[r2SCAN meta-GGA] a-InGaZnO (In:Ga:Zn = 3:2:1), O atom (bonded to 2 In and 1 Ga; 2.39 Å from the defect) at an O vacancy (charge 0; the missing O was bonded to 3 In; nearest metals In at 1.9 Å, In at 1.9 Å, In at 2.5 Å, In at 3.0 Å and Ga at 3.4 Å) (remark: not checked against measurements; a learned potential made the glass; with the core hole its sign may differ): O 1s binding energy shift without final-state effects, relative to the O average in the defect-free film = 0.01 eV, change in the atom's initial-state O 1s binding energy on introducing the defect = 0.03 eV
[r2SCAN meta-GGA] ZnO, Al substitutional on Zn, charge +1, C3v symmetry, local vibrational mode: the 2nd highest of 5, mainly a stretch of O-Al (remark: its lab check passed, but had no case like this): harmonic wavenumber = 685 cm⁻¹, harmonic vibrational frequency with ¹⁸O substituted for ¹⁶O at an O site 1.79 Å from the defect Al atom = 675 cm⁻¹
[r2SCAN meta-GGA] Si, defect pair of a substitutional Te atom and a substitutional Bi atom, μ_tot(q = +2) = 1 μB, μ_tot(q = +1) = 0 μB (remark: one charge is never the lowest (negative U); it has rearranged away from the named sites; the pair isn't bound at some charges; one charge would lose its carrier to a band; such energies were too low in their lab check): vertical photoluminescence energy for electron capture at charge +2 = 0.50 eV, vertical photoionisation energy for hole release from charge state +2 = 0.27 eV
[r2SCAN meta-GGA] m-HfO2, defect pair of a La substitutional on Hf and a F substitutional on O, lowest formation energy configuration for each q (remark: its two charges lie on unlike sites or axes; one charge would lose its carrier to a band; not checked against measurements): (0/2-) transition level above the valence band = 4.73 eV, rate of change with pressure of ET − EV for the (0/-2) level = 7 meV/GPa, shift per unit pressure of the (0/-2) trap depth measured from the conduction band edge, EC − ET = -2 meV/GPa
[HSE06 ΔSCF on r2SCAN+rVV10 geometries] (101)-oriented α-cristobalite SiO2 with 4.9 × 10¹⁴ surface OCH3 groups/cm², Cl atom (bonded to C of the surface) of reacted BCl3 (split into BCl2 (on O) and CH3Cl (with CH3 from the slab, with no bond to the surface)), adsorption density 0.61 nm⁻² (remark: its lab check passed, but had no case like this; other products may be lower): binding energy Eb of the chlorine 2p3/2 level with respect to the vacuum level of the surface without adsorbates (calibrated to one measured line) = 204.66 eV
[vdW-DF2] MoCl5 on the bare platinum (111) surface, 0.94 intact molecules per nm² (remark: the same calculation in r2SCAN+rVV10 missed its lab check; the slab relaxes otherwise than in r2SCAN+rVV10; may include a relaxation of the slab itself): binding energy to the surface (negative if bound) = -1.93 eV
[HSE06 hybrid DFT] A-type La2O3, defect pair of an O monovacancy and an Al substitutional on La, charge +1, spin 1/2, on the O site with 6 La at a mean 2.73 Å, about Cs symmetry, nucleus: La with 7 O at 2.35 to 2.77 Å, 3.82 Å from the atom with the most spin, mean of 2 alike: site spin magnetisation (Voronoi-cell integration) = 0.001 electrons
[PBEsol on r2SCAN geometries] HfB2 (P6/mmm), Zr diffusion by exchange with a vacancy, Hf-site substitutional–vacancy pair, vacancy also on the Hf site (remark: not checked against measurements; activation energies built on it missed their lab check): migration energy in the (001) plane = 6.73 eV, Em (3D), upper bound = 9.27 eV, highest saddle-point energy for solute jumps, relative to the most stable solute–vacancy pair = 6.67 eV
[HSE06 on r2SCAN geometries] extra Ni atom in borophosphosilicate glass with 3 B and 2 P per 14 Si, cell average, taking the minimum-energy configuration from each cell (remark: not checked against measurements; the glass is a bond-switching model): (2+/1+) double donor level above the valence band = 2.17 eV, (1+/1-) transition level above the valence band = 4.95 eV
[HISS] near-interface oxygen interstitial in a-Al2O3/bixbyite-In2O3(001), 0.0 Å into the amorphous Al2O3 from interface 2, bonded to 2 Al + 1 O at charge +2, bonded to 4 In at charge -2 (remark: one site in one model; a metastable level in HSE06; the same calculation in HSE06 missed its lab check): E(+1/0) − EV in bixbyite In2O3 = 1.41 eV
[PBEsol ΔSCF on r2SCAN+rVV10 geometries] clean, distorted cubic TaN(100) surface, N atom (bonded to 2 C and Zr, and to Ta of the surface; N-C 1.47 Å, N-Zr 2.19 Å, N-surface Ta 2.31 Å) of intact adsorbed ZrCp(NMe2)3, adsorption density 0.65 nm⁻² (remark: its lab check passed, but had no case like this; the thin slab distorts; the surface is metastable, as it has a lower form; the slab is probably too thin, so it may be 0.4 eV off): N 1s binding energy (referenced to the Fermi level, calibrated to one measured line) = 399.69 eV, XPS chemical shift of N 1s from the substrate component = 1.06 eV
[r2SCAN meta-GGA] N on Si's site with added H near the interface of pseudomorphic Si0.75Ge0.25 on Si(001), 0.3 Å from interface 1 on the Si0.75Ge0.25 side (remark: one site in one model; the passivant doesn't stay bonded at the defect; not checked against measurements): Eb (>0 bound) vs. interstitial H at 8.3 Å in Si0.75Ge0.25, EF = E_VBM(Si0.75Ge0.25) = 1.58 eV, binding energy of H (positive for bound) referenced to the H interstitial 8.3 Å deep in Si0.75Ge0.25, EF at midgap of Si0.75Ge0.25 = 1.80 eV, energy gained by moving H from an interstitial site 8.3 Å into Si0.75Ge0.25 to the bound site, EF at the conduction-band edge of Si0.75Ge0.25 = 1.29 eV
[PBEsol on HSE06 geometries] bixbyite In2O3 (Ia-3), C on O's site next to Ti on In's site, charge +2, spin 1/2, on the In site with 6 O at a mean 2.19 Å, about C1 symmetry: net unpaired spin on all carbon atoms combined = 0.49 electrons, net unpaired spin on all indium atoms combined = 0.10 electrons, net unpaired spin on all oxygen atoms combined = 0.35 electrons, net unpaired spin on all titanium atoms combined = 0.05 electrons
[r2SCAN with HSE06 band edges] ordered Mg0.25Zn0.75Se (P-43m), Pt substitutional on Mg, ordered alloy, under the most favorable growth conditions for the defect, Δμ_Pt = -0.21 eV and Δμ_Mg = -2.36 eV relative to the elemental phases (remark: the defect may not keep this charge in a larger cell; an unsure finite-size correction; not checked against measurements): formation energy at the VBM for charge state +3 = 1.38 eV
[r2SCAN meta-GGA] amorphous ternary oxide containing indium and gallium in a mole ratio of 2 to 1, O atom (bonded to 2 In and 1 Ga; 2.80 Å from the defect) at an O vacancy holding one H (charge +1; as H on metal; the missing O was bonded to 2 In and 1 Ga; nearest metals Ga at 1.9 Å, In at 2.3 Å, In at 2.6 Å, In at 3.2 Å and In at 3.4 Å) (remark: not checked against measurements; a learned potential made the glass; without the cell's charged background, about 0.2 eV higher per unit of positive charge; with the core hole its sign may differ): O 1s binding energy shift without final-state effects, relative to the O average in the defect-free film = -0.14 eV, change in the atom's initial-state O 1s binding energy on introducing the defect = 0.20 eV
[r2SCAN+rVV10] zinc- and zirconium-codoped wurtzite GaN, with 16.7% and 16.7% of cation sites occupied, respectively, (0001) film, -2% biaxial strain, Ga32Zn8Zr8N48 SQS cell, homogeneous polarization switching via the h-BN-like structure (remark: not checked against measurements): ΔEsw (switching barrier) = 460.6 meV per formula unit, ΔE between final and initial polarization states, E_final − E_initial, with dopants kept on their original sites = -4.0 meV per formula unit, switched charge density along c divided by two (Ps) = 131.2 μC/cm²
[r2SCAN+rVV10] hydroxylated (110) face of rutile SnO2 with 4.7 terminal OH and 4.7 bridging OH per nm², reaction O-SnCl3* + H2O → O-SnCl2(OH)* + HCl (co-reactant's ligand exchange; following O-H* + SnCl4 → O-SnCl3* + HCl; the grafted Sn is bonded to one O and one OH of the surface), 1.29 nm² slab cell (remark: not checked against measurements; sensitive to the slab's thickness): E_ads of the unreacted molecule (negative = bound) = -0.80 eV, net reaction energy including product desorption, from separated reactants to separated products = 0.51 eV, energy of the separated products relative to the separated reactants, at the best site found = 0.30 eV, reaction energy ΔE, separated reactants → adsorbed products (before desorption) = 0.11 eV, E_des of the gaseous product = 0.40 eV
[ωB97M-V/SMD//B3LYP-D4] aqueous cleavage of the Si-O bond of Si(OH)2-O in the ring Si(OH)2O(SiH2O)4 (a cluster model of SiO2) by HF with H3PO4, associative reaction path, 1 M etchant as a preformed complex, 3 added explicit waters (remark: this method missed its lab check): electronic energy of the entrance-channel complex relative to the separated-reactant asymptote = -53.9 kJ/mol, electronic energy of TS1 (Si–F bond formation and H transfer) relative to the separated reactants = -21.7 kJ/mol, electronic energy change from the separated reactants to the first intermediate (adduct) = -43.4 kJ/mol, ΔE(TS2, H transfer) relative to separated reactants = -41.1 kJ/mol, electronic energy of the second reaction intermediate (adduct) measured from the reactants at infinite separation = -47.1 kJ/mol, ΔEel of the Si–O bond-breaking transition state TS3 vs. separated reactants = -40.9 kJ/mol
[r2SCAN on HSE06 geometries] ordered Hf0.5Zr0.5O2 (Pc), defect pair of a W substitutional on Hf and a C substitutional on O, polar orthorhombic phase, Hf and Zr in alternate (001) planes, charge -1, spin 1/2, on the O site with 1 Hf and 2 Zr at a mean 2.11 Å, about C1 symmetry, nucleus: Zr with 6 O at 2.05 to 2.25 Å and 1 C at 2.22 Å, 3.17 Å from the atom with the most spin (remark: hardly checked against measurements for such a metal; the isotropic part is numerically unsure by about 3 MHz; the isotropic part lacks core polarization; in a test radical the isotropic part was over 25% off the all-electron value): isotropic component of the ⁹¹Zr hyperfine tensor = 8.67 MHz
[LC-ωPBE-D3(BJ)/SMD//B3LYP-D4] aqueous-phase scission of the zirconium–oxygen bond in Zr(OH)3-OZr(OH)3 (a molecular model for ZrO2) by HF, microsolvated by 2 extra waters, 1 mol/L etchant, metal binds the entering ligand first (remark: this method missed its lab check; the metal has fewer neighbors than in many solids, so may react far more easily than its film; the metal may hold too few waters; ωB97M-V's barriers on metals are below measured ones; forms with a further bridge, which can be much lower, were left out): ΔG‡ at 25 °C (maximum rise in G from the reactants or any prior minimum) = 50.0 kJ/mol, log10 k (Eyring, per bond, k in s⁻¹, 25 °C, 1 M etchant) = 4.0
[PBEsol on r2SCAN geometries] Al (Fm-3m), K diffusion by exchange with a vacancy, Al-site substitutional–vacancy pair, vacancy also on the Al site (remark: the same calculation in r2SCAN missed its lab check on differences between solutes): Q with thermal equilibrium vacancies = 0.82 eV, extrinsic diffusion activation energy (fixed vacancy concentration) = 0.13 eV
[r2SCAN+rVV10] rock salt ZnO with Ga on 12.5% of the cation sites and compensating vacancies on 6.25% of the cation sites, stress-free, one quasi-random Zn39Ga6O48 cell: effective number of nearest neighbors of Zn = 5.7, average bond length lav of Zn = 2.109 Å, effective number of nearest neighbors of Ga = 5.8, average bond length lav of Ga = 2.004 Å, effective number of nearest neighbors of O = 5.4, average bond length lav of O = 2.092 Å
[r2SCAN+rVV10//rev-vdW-DF2] SiH3Cl adsorbed on Ni/Si-terminated NiSi(111) precovered with 0.6 iPr-dad per nm², 1.54 nm² cell, iPr-dad: 1,4-diisopropyl-1,4-diazabutadiene (remark: the same calculation in rev-vdW-DF2 missed its lab check on clean surfaces; an adsorbed state may be short-lived): ΔE_ads (negative for stable adsorption) = -0.38 eV
[HSE06 hybrid DFT] galena (PbS) (Fm-3m), F on S's site, with the pure elements as reservoirs (remark: not checked against measurements): defect formation energy E^f for a mid-gap Fermi level = -2.09 eV, lowest-formation-energy charge state at midgap = 1 e, formation energy at the VBM for charge state +1 = -2.49 eV
[DD-PBE0 on HSE06 geometries] monoclinic ZrO2 (P2_1/c), defect pair of an O self-interstitial and a Si substitutional on Zr, charge -1, spin 1/2, about C1 symmetry, nucleus: Zr with 8 O at 2.07 to 2.40 Å, 2.26 Å from the atom with the most spin (remark: this charge is never the stable one; the isotropic part is numerically unsure by about 3 MHz; the isotropic part lacks core polarization): isotropic component of the ⁹¹Zr hyperfine tensor = 10.9 MHz
[HSE06 (relaxed in HSE06)] Cl_O in amorphous In-Ga-Zn-O (In:Ga:Zn = 1:4:1), O site, d(O–Ga) = 1.85, 1.90, 2.13 Å and d(O–Zn) = 2.20 Å in the defect-free cell (remark: a learned potential made the glass; not checked against measurements; one site in one model): energy of the oxygen vacancy filling reaction with half a molecule of Cl2 (defect charge 0 unfilled and +1 filled, Fermi level at the conduction band minimum, negative if favoured) = -0.79 eV, energy of the oxygen vacancy filling reaction with half a molecule of Cl2 (defect charge +2 unfilled and +1 filled, Fermi level at the conduction band minimum, negative if favoured) = -1.01 eV
[LC-ωPBE-D3(BJ)/SMD//B3LYP-D4] the aqueous cleavage of the Si-N bond of SiF3-NHSiH3 (a cluster model of silicon nitride) by HF, 4 further explicit waters, etchant at 1 mol/L, associative path (remark: this method missed its lab check; ωB97M-V's Si-N barriers are far below those from measured etch rates): ΔG‡ at 25 °C (maximum rise in G from the reactants or any prior minimum) = 48.9 kJ/mol, log10 k (Eyring, per bond, k in s⁻¹, 25 °C, 1 M etchant) = 4.2
[PBE0-D3(BJ)//ωB97X-D3(BJ)] homogeneous gas-phase protolytic reaction between RhH(PF3)4 and HCl producing RhCl(PF3)4 and H2 (remark: the same calculation in ωB97M-V missed its lab check on activation energies): enthalpy of activation at 298 K (singlet pathway, from separated reactants) = 134.9 kJ/mol
[r2SCAN+rVV10 with HSE06 band edges] ordered GeSe0.25S0.75 (P-1), Si substitutional on S, chemically ordered alloy, 2i site, 3 Ge neighbors, mean bond length 2.44 Å (remark: a further charge may be stable): lowest charge state that is stable = -2 e
[r2SCAN+rVV10//rev-vdW-DF2] C2H5 on ruthenium(0001) with a Me-amd precoverage of 3.1 per nm², 1.59 nm² cell, Me-amd: N,N'-dimethylacetamidinate (remark: the same calculation in rev-vdW-DF2 missed its lab check on clean surfaces): E_form using CH4 gas and H2 gas as references = 1.46 eV
[HSE06 on r2SCAN geometries] GaSb (F-43m), C_Sb at the Ga core of the 90° Shockley partial dislocation, Burgers vector 1/6⟨112⟩, line along ⟨110⟩, glide plane (111), core structure: glide set, with the double-period reconstruction, one defect per 17.3 Å of line (remark: not checked against measurements; an electronic state is unsure): ground-state charge of the core-segregated defect with EF at the middle of the band gap = -1 e, lowest-formation-energy charge state in the bulk crystal, EF at midgap = -1 e
[HISS] Cl on O's site in amorphous In-Ga oxide (In:Ga = 3:1) (remark: a learned potential made the glass; not checked against measurements; some sites trap no further electrons; some of its traps are shallow in r2SCAN, and may ionise in a larger cell): site-to-site standard deviation of the +1/-1 thermodynamic transition level = 0.50 eV